formula  space group  system  functional  result  experiment
TaWMoP₃  P3m1  -  PET-MAD-S 1.6 (machine-learned potential)  lowest optical phonon at the zone centre (negative if imaginary) 109.1 cm⁻¹  -
CoAgAl2  P4/mmm  -  DFT-PBEsol  lowest optical phonon at the zone centre (negative if imaginary) 90.99 cm⁻¹  -
InGa2P2As  P3m1  at 4 GPa  GFN1-xTB (tight binding)  lowest optical phonon at the zone centre (negative if imaginary) 29.19 cm⁻¹  -
cubic Ag2O  Pn-3m  -0.8% biaxial strain in the (001) plane  MACE-MPA-0+D3(BJ) (machine-learned potential)  lowest optical phonon at the zone centre (negative if imaginary) 25.78 cm⁻¹  -
CdI2-type SnSe₂  -  -2% uniaxial strain along [1-100]  rev-vdW-DF2  lowest optical phonon at the zone centre (negative if imaginary) 118.6 cm⁻¹  -
LaPO₄  Cmcm  -  SevenNet-l3i5 (machine-learned potential)  lowest optical phonon at the zone centre (negative if imaginary) -592.4 cm⁻¹  -
MgCo₂Sn₂S₂  C2/m  -  PET-OMat-S (machine-learned potential)  lowest optical phonon at the zone centre (negative if imaginary) -48.00 cm⁻¹  -
tetragonal PbTiO3  P4mm  -0.8% uniaxial strain along [001]  DFT-PBE  lowest optical phonon at the zone centre (negative if imaginary) 95.39 cm⁻¹; mean electronic relative permittivity 6.190; long-wavelength refractive index (mean over directions) 2.488; birefringence (extraordinary less ordinary index) -0.071  unstrained PbTiO3 (P4mm): electronic permittivity 6.25; unstrained PbTiO3 (tetragonal, P4mm): refractive index 2.75 (at 589 nm)
1T-TaS₂  P-3m1  -  PBE+D3(BJ)  lowest optical phonon at the zone centre (negative if imaginary) 226.5 cm⁻¹  -
BaSrZr₂O₆  Fm-3m  -  DFT-r2SCAN  lowest optical phonon at the zone centre (negative if imaginary) -138.1 cm⁻¹  -
thortveitite-type In₂Si₂O₇  -  -  DFT-r2SCAN  lowest optical phonon at the zone centre (negative if imaginary) 109.9 cm⁻¹  -
PbO  -  2D sheet, +1% uniaxial strain along a shortest lattice vector  rev-vdW-DF2  lowest optical phonon at the zone centre (negative if imaginary) 35.21 cm⁻¹  -
Ba₂RuSnO₆  P4/mmm  -  MACE-MPA-0 (machine-learned potential)  lowest optical phonon at the zone centre (negative if imaginary) 77.11 cm⁻¹  -
trigonal Mg₃Bi₂  -  -  vdW-DF-C09  lowest optical phonon at the zone centre (negative if imaginary) 57.78 cm⁻¹  -
Zr₂CN  P-3m1  -  DFT-r2SCAN  lowest optical phonon at the zone centre (negative if imaginary) 182.6 cm⁻¹  -
CaPbZr₂O₆  P4mm  -  SevenNet-l3i5 (machine-learned potential)  lowest optical phonon at the zone centre (negative if imaginary) -40.06 cm⁻¹  -